Computed values

[HSE06-D3(BJ)//r2SCAN+rVV10] SiO2(101) (α-cristobalite, 4.9 single silanols/nm²), reaction O-Hf(OiPr)3* → O-HfH(OiPr)2* + Me2C=O (β-hydride elimination; following O-H* + Hf(OiPr)4 → O-Hf(OiPr)3* + iPrOH; the grafted Hf is bonded to one O and one OH of the surface), 1.63 nm² cell (remark: not checked against measurements): E(separated products) − E(initial state) = 2.66 eV, ΔE_rxn to the adsorbed products, prior to product desorption = 1.73 eV, desorption energy E_des of the gaseous product = 0.93 eV
[harmonic transition-state theory on optB88-vdW//rev-vdW-DF2] the reaction H2* → 2 H* on Al-terminated Al3Ta(110) precovered with 8.6 Cl per nm², 1.4 nm² cell (remark: the same calculation in rev-vdW-DF2 missed its lab check on clean surfaces' barriers; the layer has a lower arrangement that the search missed; the surface itself rearranges; may include a further rebuilding of the surface; the saddle is mainly another motion than the bond's breaking): log10 of the unblocked reaction probability per gas-surface encounter at 300 °C (no blocking by the layer) = -7.8
[DFT-HSE06] silicon carbodiimide nitride (No. 41), Cu at an interstitial site, with the pure elements as reservoirs (remark: a lower state may be missing; not checked against measurements): energy of defect formation with the Fermi level at the gap centre = 2.01 eV, favored charge state for the Fermi level at the gap center = 1 e, defect formation energy of the +2 charge state for E_F at the valence band edge = -1.28 eV, defect formation energy of the +1 charge state for E_F at the valence band edge = -0.88 eV, defect formation energy of the -1 charge state for E_F at the valence band edge = 6.77 eV, defect formation energy of the -2 charge state for E_F at the valence band edge = 11.28 eV
[PBEsol on rescaled r2SCAN geometries] elemental ruthenium (No. 194), N-O interstitial pair, 96-site supercell, 4.14 Å apart, sharing no host neighbours, N beside 6 Ru, O beside 4 Ru (remark: not checked against measurements): binding energy (positive for attraction) = 0.017 eV
[r2SCAN ΔSCF on r2SCAN+rVV10 geometries] pristine Ta(110), surface Ta atom (bonded to H and 10 Ta; level with the adsorbate-free surface's top heavy atom; one of 3 alike) beside reacted GeH4 (split into GeH (on Ta) and 3 × H (on Ta)), coverage 0.81 per nm² (remark: its lab check passed, but had no case like this; other products may be lower): Ta 4f7/2 core-level binding energy relative to E_F (calibrated against one experimental peak) = 21.87 eV, Ta 4f7/2 core-level shift with respect to the substrate line = 0.31 eV, initial-state contribution to the Ta 4f7/2 core-level shift relative to the substrate peak = 0.40 eV, Ta 4f7/2 core-level shift from the substrate line (final-state part only) = -0.09 eV
[RPBE//r2SCAN+rVV10] diamond(100)-(2×1), with one H on each dimer atom, after replacing 15.8 H per nm² by Br, removal of one surface atom as CBr4(g), 1.01 nm² cell (remark: not checked against measurements; a rebuilt layer, which a real surface needn't reach; an upper bound): ΔE_removal at the most favorable site found, with any ligands drawn from the surface = -1.56 eV
[HSE06 on r2SCAN geometries] a-In–Ga–Zn–O with cation ratio In:Ga:Zn = 2:1:3, H atom (neighbours In at 1.80 Å (which has 4 O), Zn at 2.02 Å (4 O), Zn at 2.21 Å (4 O); nearest O at 2.39 and 2.64 Å) at an O vacancy with one H 3.7 Å away (charge +1; as H on metal; the missing O was bonded to 3 In and 2 Zn; the metals nearest to the vacant site are Zn at 2.2 Å, In at 2.2 Å, In at 2.3 Å, In at 2.5 Å and Zn at 2.5 Å) (remark: such values missed their lab check, which had only other elements; a learned potential made the glass): quadrupolar coupling C_Q(²H) = 0.056 MHz, EFG asymmetry parameter η = 0.28
[LAK on r2SCAN geometries] Zn2SnO4 (P4122) with 25% Ce substitution for Sn (3.1×10²¹ cm⁻³), periodic array of neutral dopants, at the undoped r2SCAN lattice, no spin-orbit coupling (remark: not checked against measurements): mean energy of the Ce f level in the conduction band (above the valence band edge) = 2.95 eV, bottom of the Ce f level in the conduction band (above the valence band edge) = 2.70 eV, top of the Ce f level in the conduction band (above the valence band edge) = 3.56 eV, filling of the Ce f level in the conduction band = 0.0 %, share on Ce of the Ce f level in the conduction band = 93 %